{"compound": "4H-silicon carbide", "space_group": "P63mc", "system": "nearest-neighbor C_Si–C_Si pair, 4H polytype, charge +1, C1 symmetry, local vibrational mode: the 3rd highest of 5, mostly of atoms other than the defect's C and C, in a phonon gap", "method": "DFT (r2SCAN)", "remark": "its lab check passed, but had no case like this", "harm. freq. [cm^-1]": 709, "harmonic wavenumber for ¹²C → ¹³C isotopic substitution at both C sites of the defect [cm^-1]": 708}
{"compound": "Sn_4/1T-PtSe2 (monolayer)", "system": "most stable configuration found, no reaction with the surface", "method": "rev-vdW-DF2", "remark": "the same calculation in r2SCAN+rVV10 missed its lab check", "energy gain per atom on clustering of isolated adatoms (positive if clustering is favourable) [eV]": 0.82, "dissociation energy for loss of one atom as an isolated adatom [eV]": 1.25, "reaction energy for dissociation into adsorbed fragments of 2 and 2 atoms [eV]": 1.64}
{"compound": "Ge-substituted GaSb (F-43m, 1.56% Ge occupancy on the Ga site, 2.7×10²⁰ cm⁻³)", "system": "periodic dopant array, charge state q = 0, cell fixed to the undoped r2SCAN+rVV10 lattice, no SOC", "method": "TASK on r2SCAN geometries", "remark": "not checked against measurements", "host-core-aligned shift of the valence band maximum (VBM) with doping [eV]": -0.022, "unfolded spectral weight of the valence band maximum [%]": 100, "fraction of the valence band edge state on germanium [%]": 0.2}
{"compound": "hydroxylated m-HfO2(-111) surface (OH coverage: 2.3 nm⁻² terminal, 2.3 nm⁻² bridging)", "system": "band of the antisymmetric In-C stretch of CH3 bonded to In (one mode per cell) at the reacting site after the step O-H* + InMe3 → O-InMe2* + CH4, lateral cell size 1.3 nm²", "method": "DFT (PBEsol)", "remark": "not checked against measurements; another conformer than in r2SCAN+rVV10; noisy force constants; the product may have lower forms; rough, from few k-points", "IR band intensity per simulation cell (sum over both field directions parallel to the surface) [km/mol]": 90}
{"compound": "elementary step H2O* → OH* + H* at the Si/Ti-terminated (0001) surface of Ti5Si3", "method": "rev-vdW-DF2", "remark": "not checked against measurements; the program warned about an electronic state", "surface reaction energy ΔE, each adsorbate in its own cell [eV]": -2.82}
{"compound": "tungsten carbide", "space_group": "P-6m2", "system": "vacancy-mediated migration of Bi, W-site substitutional–vacancy pair, vacancy also on the W site", "method": "PBEsol on r2SCAN geometries", "remark": "the same calculation in r2SCAN missed its lab check", "extrinsic diffusion activation energy (fixed vacancy concentration) [eV]": 3.29}
{"compound": "B in-diffusion saddle point at the (110)-oriented W surface", "system": "B at 1.8 at./nm², between its strongest binding sites 0 to 2.15 Å and 2.15 to 4.3 Å under the surface", "method": "rev-vdW-DF2", "smaller of the two boron normal-mode frequencies transverse to the reaction path with the host immobilized [cm^-1]": 772, "B local vibrational mode (LVM) frequency, higher of two normal to the migration path, host frozen [cm^-1]": 801}
{"compound": "reaction [Mn(C6H4O2)(H2O)4] + C6H4O2²⁻ ⇌ [Mn(C6H4O2)2(H2O)]²⁻ + 3 H2O in aqueous solution", "system": "ligand, in any protonation state: catecholate", "method": "LC-ωPBE-D3(BJ)/SMD//B3LYP-D4 with no outer waters", "remark": "the same calculation in ωB97M-V/SMD missed its lab check; the method's mean absolute error on like measurements is 10.4 log units", "log K for binding at 25 °C": 17.7}
{"compound": "single tin adatom at the B-type step edge, with its triangular microfacet, on ruthenium (0001)", "method": "transition-state theory on RPBE with PBEsol's prefactor", "remark": "the same calculation in r2SCAN+rVV10 missed its lab check on barriers; the prefactor is assumed, and may be tenfold off", "per-path rate constant for interlayer exchange down the step at 25 °C [s⁻¹]": 0.017, "per-path rate constant for interlayer exchange down the step at 100 °C [s⁻¹]": 11, "per-path rate constant for interlayer exchange down the step at 250 °C [s⁻¹]": 16000, "per-path rate constant for interlayer exchange down the step at 400 °C [s⁻¹]": 960000}
{"compound": "adsorbate-free Al(111)", "system": "band of the Al-Si stretch of Si bonded to Al and three C (mixed with the motion of the slab's own bonds; one mode per cell) at the reacting site after the step SiMe3(NMe2) → SiMe3* + NMe2*, lateral cell size 1.1 nm²", "method": "rev-vdW-DF2", "remark": "not checked against measurements; the product may have lower forms", "IR intensity per cell with the field normal to the surface [km/mol]": 3.8}
{"compound": "MoC", "space_group": "P-6m2", "system": "Fe migration by the vacancy mechanism, on Mo's site, paired with a vacancy of Mo", "method": "optB86b-vdW on r2SCAN geometries", "local magnetic moment on Fe in the transition state [μB]": 0}
{"compound": "SiH3SiHSiH3 on δ-Ni2Si(100) in the b < a < c setting, Ni-terminated, precovered with Cl (5.7 nm⁻²)", "system": "simulation cell of 1.05 nm² in the surface plane", "method": "RPBE//rev-vdW-DF2", "remark": "the same calculation in rev-vdW-DF2 missed its lab check on clean surfaces; a bond is so stretched that an adsorbate may be little more than its pieces; an adsorbed state may be short-lived", "ΔΔE_ads vs. clean surface (positive = weaker binding) [eV]": 2.47}
{"compound": "reaction [MoO2(C6H4O2)(OH)(H2O)]⁻ + C6H6O2 ⇌ [MoO2(C6H4O2)(C6H5O2)(H2O)]⁻ + H2O in aqueous solution", "system": "ligand, in any protonation state: catecholate", "method": "ωB97M-V/C-PCM//B3LYP-D4 with no outer waters", "remark": "not checked against measurements, and ωB97M-V/SMD's mean absolute error on binding constants is 9.3 log units", "base-10 logarithm of the equilibrium constant at 25 °C": 0.1}
{"compound": "fluorinated monoclinic ZrO2(-111), with 18.0 F per nm²", "system": "top Zr atom (originally bonded to 6 F; already out on the surface, 6.4 Å from its lattice site) carrying 1 OiPr (the surface has 1 F fewer), in a rebuilt form of the surface, 1.33 nm² cell", "method": "r2SCAN+rVV10", "remark": "includes a rearrangement of the surface; the surface has many rebuilt forms, and lower ones may exist; the surface is metastable, as it has a lower form", "Bader charge of the Zr atom [e]": 2.74, "overall QTAIM (Bader) charge of the ligands [e]": -0.42, "outward atomic displacement of Zr [angstrom]": -2.63, "shortest Zr–surface bond length [angstrom]": 2.06, "remaining back-bond count of the Zr atom to the surface": 7}
{"compound": "amorphous In-Ga oxide (In:Ga = 1:2)", "system": "O atom (bonded to 3 Ga; 3.82 Å from the defect) at interstitial H (charge +1; as a hydroxyl; nearest metals Ga at 2.4 Å, Ga at 2.4 Å, Ga at 3.0 Å, Ga at 3.1 Å and In at 3.4 Å)", "method": "HSE06 on r2SCAN geometries", "remark": "such values missed their lab check; a learned potential made the glass", "C_Q(¹⁷O) [MHz]": 6.20}
{"compound": "Ni", "space_group": "Fm-3m", "system": "open step along [11-2] on the (111) surface, unreconstructed, one layer high, from the vicinal (132) surface with terraces 4.9 Å wide", "method": "LDA on rescaled PBEsol geometries", "remark": "such dipoles came out smaller than the few measured ones", "step-edge dipole p_step per unit cell along the step (positive if the work function drops) [D]": 0.286}
{"compound": "reaction 2 Co(tmeda)Cl2(g) + SiCl4(g) + 4 H2(g) → Co2Si(s) + 2 tmeda(g) + 8 HCl(g)", "system": "tmeda: tetramethylethylenediamine", "method": "optB88-vdW//rev-vdW-DF2", "remark": "this method missed its lab check, putting depositions too far uphill", "ZPE-uncorrected reaction energy (electronic energies only) [eV]": 3.73, "Gibbs free energy change at 200 °C for gaseous reactants and products each at 1 bar [eV]": 1.40, "Gibbs free energy change at 300 °C for gaseous reactants and products each at 1 bar [eV]": 0.95, "Gibbs free energy change at 400 °C for gaseous reactants and products each at 1 bar [eV]": 0.50}
{"compound": "bare Mo(110)", "system": "surface Mo atom (bonded to H and 10 Mo, and to Si of the adsorbate; level with the adsorbate-free surface's top heavy atom) beside intact adsorbed SiH2, coverage 0.89 per nm²", "method": "r2SCAN+rVV10", "remark": "at best metastable, as a reacted form is lower", "bond length d(Mo-H) [angstrom]": 1.83, "smallest bonded Mo–Mo distance [angstrom]": 2.68, "longest Mo–Mo bond length [angstrom]": 3.23, "length of the Mo-Si bond to the adsorbed species [angstrom]": 2.47}
{"compound": "a-HfO2/a-InGaZnO4 stack", "system": "O atom (bonded to 3 Hf at 2.00 to 2.21 Å; 1.8 Å from the defect's centre; 1.8 Å into the amorphous HfO2 from the interface) at an O vacancy (charge +2; 1.8 Å into the amorphous HfO2 from the interface) in a stack", "method": "PBEsol ΔSCF on HSE06 geometries", "remark": "atoms' shifts narrowly missed their lab check; one small model of the interface", "EB − ⟨EB⟩ for O 1s (average taken inside the amorphous HfO2 without the defect) [eV]": 0.89, "initial-state (IS) core-level shift ΔEIS of O 1s, with the mean binding energy inside the defect-free amorphous HfO2 taken as zero [eV]": 0.91, "O 1s final-state shift, referenced to the mean peak position in the interior of the pristine amorphous HfO2 [eV]": -0.02}
{"compound": "rhombohedrally stacked bilayer MoSi2N4 (AbBcBbA–BcCaCcB)", "system": "ε_biaxial = +2%, registry given bottom first, anions in caps", "method": "HSE06 on r2SCAN+rVV10 geometries", "remark": "not checked against measurements", "calculated bandgap energy [eV]": 1.7}
{"compound": "Cl on O's site in amorphous InGaZnO4", "system": "mean over sites", "method": "HSE06 (relaxed in HSE06)", "remark": "a learned potential made the glass; not checked against measurements; some of the neutral vacancies are shallow in r2SCAN, and may ionise in a larger cell", "Fermi level, counted upwards from the conduction band minimum, at which the ion takes two electrons and parts into a neutral O vacancy and a distant ion (charge +1) [eV]": 0.39}
{"compound": "clean AlN(10-10)", "system": "surface Al atom (bonded to 3 N, and to N of the adsorbate; level with the adsorbate-free surface's top heavy atom; Al-N 1.85 to 1.97 Å, Al-adsorbate N 1.95 Å) beside reacted Ta(NMe2)5 (split into C8H24N4Ta (on Al and N) and C2H6N (on Al)), 0.59 nm⁻² coverage", "method": "HSE06 ΔSCF on r2SCAN+rVV10 geometries", "remark": "its lab check passed, but had no case like this; other products may be lower", "Al 2p3/2 chemical shift referenced to the substrate's own Al 2p3/2 line [eV]": 1.11}
{"compound": "oxygen vacancy (V_O) close to the interface between amorphous La2O3 and amorphous HfO2", "system": "distance to interface 1 = 2.3 Å, in a-La2O3, La coordination number 4", "method": "hybrid DFT (HSE06)", "remark": "one site in one model", "spin-only total magnetic moment of the supercell, charge state -2 [μB]": 0.00, "smallest La-La interatomic distance across the vacant site (charge state -2) [angstrom]": 3.61, "largest atomic Hirshfeld spin population, on La, charge state -2 [μB]": 0.10}
{"compound": "Al(dmap)(CH3) adsorbed on Al-terminated θ-CuAl2(001) precovered with 3.3 dmap per nm²", "system": "1.83 nm² cell, dmap: 1-dimethylamino-2-propoxide", "method": "rev-vdW-DF2", "remark": "this method missed its lab check on clean surfaces", "energy of formation from Al(s), CH4(g), H2O(g), NH3(g) and H2(g) [eV]": 4.75}
{"compound": "α-cristobalite SiO2(101) with 4.9 single Si-OH groups per nm²", "system": "reaction O-Ga(NMe2)2* + H → O-Ga(NMe2)(NMeCH2)* + H2 (hydrogen abstraction by a radical; following O-H* + Ga(NMe2)3 → O-Ga(NMe2)2* + HNMe2; the grafted Ga is bonded to one O and one OH of the surface), 1.63 nm² slab cell", "method": "ωB97M-V//r2SCAN+rVV10", "remark": "not checked against measurements", "Ea (relative to the adsorbed state) [eV]": 0.10, "ETS relative to separated reactants [eV]": 0.25, "reverse barrier height with respect to the products in their adsorbed state [eV]": 0.75}
{"compound": "amorphous-phase GeSe2", "system": "one CO2 molecule", "method": "r2SCAN+rVV10", "remark": "not checked against measurements; a learned potential made the glass; in some cells counted from a lower form of the glass", "solution energy at the most stable site (relative to the free gas, negative if bound, median of 5 cells) [eV]": -0.41, "ZPE-corrected solution energy at the most stable site (relative to the free gas, negative if bound, median of 5 cells) [eV]": -0.40}
{"compound": "rhombohedral perovskite lanthanum aluminate", "system": "nearest-neighbor Si_Al–Ca_La pair, charge 0, atom: O with 1 Si at 1.80 Å, 1 Al at 1.98 Å, 3 La at 2.52 to 2.84 Å and 1 Ca at 2.72 Å, 1.8 Å from the defect", "method": "r2SCAN ΔSCF", "remark": "such values missed their lab check", "O 1s XPS chemical shift relative to the defect-free host [eV]": 0.34, "initial-state contribution to the O 1s core-level shift relative to the perfect crystal [eV]": 0.29, "final-state term of the O 1s CLS (referenced to the defect-free bulk) [eV]": 0.05}
{"compound": "near-interface O vacancy in a-SiO2/β-Ga2O3(-201)", "system": "6.1 Å into the β-Ga2O3 from interface 1, total charge 0, reaction: the O vacancy + H2 → 2 H on its cations", "method": "r2SCAN+rVV10", "remark": "one path at one site in one model; the H2 is bound to the site; the start is hardly a minimum; not checked against measurements", "Ea,fwd [eV]": 0.02, "reaction energy [eV]": -1.61}
{"compound": "a Ga dangling bond (backed by two As and one O) with Ge in place of the Ga near the interface of Al2O3 on cation-terminated In0.5Ga0.5As(001)", "system": "0.4 Å into the In0.5Ga0.5As from interface 1, the upper cation-terminated (001) face of In0.5Ga0.5As against Al2O3", "method": "hybrid DFT (HSE06)", "remark": "one site in one model; shallow levels aren't counted", "stable charge from the valence band maximum to the conduction band minimum of In0.5Ga0.5As [e]": 0.00}
{"compound": "biaxially strained (−3.0%) clean Si(001)-(2×1)", "system": "reaction Bi (adatom) + Si (top layer) → Bi (top layer) + Si (adatom) (incorporation of an adatom), 2.22 nm² slab cell", "method": "rev-vdW-DF2//r2SCAN+rVV10", "remark": "not checked against measurements", "incorporation energy (negative if favourable) [eV]": -0.18}
{"compound": "a shorted capacitor of polar (Pca21) HfO2 (001) between Ti-ended TiN(111) electrodes", "system": "8 cation planes thick, rock-salt TiN strained to fit the film, abrupt single-domain model, polarization counted from cubic fluorite, with 1/2 O removed and 1/2 F added for each outermost cation at its top interface, polarized toward the top interface", "method": "r2SCAN+rVV10", "remark": "not checked against measurements", "out-of-plane electric field Ez inside the film (negative if antiparallel to P) [MV/cm]": -0.7}
{"compound": "intermediate in the aqueous cleavage of the B-O bond of B(OH)2-OSi(OH)3 (a cluster model of borosilicate glass) by H3PO4", "system": "6 further explicit waters, etchant at 1 mol/L, associative path; at this point: adduct", "method": "B3LYP-D4/C-PCM", "r(B–O_leaving) [angstrom]": 1.459}